Computed values

At the PBEsol level, YRu2Si2 in Fmmm (remark: doubtful: it relaxed to a cell whose proportions differ from the given one's by over 8%) shows a cell volume per atom of 16.3 Å^3/atom.
At the HSE06 level, Ga4As2BiP in I-4 shows a theoretical E_gap of 0.71 eV.
According to r2SCAN, CdMg2S2Se in R3m (under 4 GPa) has a lowest zone-center optical phonon frequency (negative if imaginary) of 38.10 cm⁻¹.
According to LDA, Zr2AlSi2 in Immm has a cell volume per atom of 16.6 Å^3/atom.